Q: What does PBEsol give for aluminum- and gadolinium-doped Pca2_1 HfO2 with the two dopants on 3.12% and 3.12% of the cation sites respectively and 1.56% of the O sites vacant for charge compensation (fully relaxed Hf30AlGdO63 supercell, one special quasi-random structure) (remark: not checked against measurements)?
A: The ε_∞ (mean) is 5.03.

Q: What does PBEsol give for monoclinic P21/c ZrO2 doped with 18.8% Ti on the cation sites (fully relaxed Zr26Ti6O64 supercell, one special quasi-random structure) (remark: not checked against measurements)?
A: The ε_∞ (mean) is 5.63.

Q: What does r2SCAN+rVV10 give for t-Hf0.5Zr0.5O2:Al (P42/nmc) with 12.5% Al on the cation sublattice and 3.12% charge-compensating V_O on the O sublattice (fully relaxed Hf14Zr14Al4O62 supercell, one special quasi-random structure) (remark: not checked against measurements; the tetragonal cell is distorted, and is tetragonal only on average)?
A: The ε_∞ (mean) is 4.69.

Task: estimate the r2SCAN result for monoclinic (P21/c) HfO2 (clamped to the polar phase's (101) plane at +1% biaxial strain, in its own lowest orientation) (remark: not checked against measurements; the monoclinic phase is strongly distorted).
Answer: ε_∞ (mean) 4.47

Task: estimate the LDA result for P42/nmc-phase ZrO2 with 3.12% Ge cation substitution and uncompensated vacancies on 1.56% of the O sites (fully relaxed Zr31GeO63 supercell, one special quasi-random structure) (remark: not checked against measurements).
Answer: ε_∞ (mean) 5.67

Task: estimate the HSE06 result for polar orthorhombic (Pca21) HfO2 with Nd on 6.25% of the cation sites and compensating vacancies on 1.56% of the O sites (fully relaxed Hf30Nd2O63 supercell, one special quasi-random structure) (remark: not checked against measurements).
Answer: ε_∞ (mean) 4.38

Task: estimate the HSE06 result for monoclinic ZrO2 of space group P21/c doped with Al (6.25% of cation sites) and Sc (6.25% of cation sites), compensated by vacancies on 3.12% of O sites (fully relaxed Zr28Al2Sc2O62 supercell, one special quasi-random structure) (remark: not checked against measurements).
Answer: ε_∞ (mean) 4.36

Q: What does PBEsol give for t-ZrO2:Mg (P42/nmc) with 3.12% Mg on the cation sublattice and 1.56% charge-compensating V_O on the O sublattice (coherent with the (001) plane of the polar phase at -3% biaxial strain, in its own most stable orientation, one SQS supercell (Zr31MgO63)) (remark: not checked against measurements)?
A: The ε_∞ (mean) is 5.50.